PBEsol+DMFT run on Ti5Pd (P4/mmm) finished: max. long-lived d moment (PM state) = 0.295 μB, largest equal-time local magnetic moment of any d shell = 1.700 μB, mass enhancement m*/m = 1.214
PBEsol+DMFT run on Mn3AgN (P-4m2) finished: max. long-lived d moment (PM state) = 3.116 μB, largest equal-time local magnetic moment of any d shell = 3.377 μB
PBEsol+DMFT run on WTaNbMo3 (Cmm2) finished: max. long-lived d moment (PM state) = 0.084 μB, largest equal-time local magnetic moment of any d shell = 1.749 μB, mass enhancement m*/m = 1.067
PBEsol+DMFT run on SrTiPt2 (Cmmm) finished: max. long-lived d moment (PM state) = 0.151 μB, largest equal-time local magnetic moment of any d shell = 1.574 μB, mass enhancement m*/m = 1.107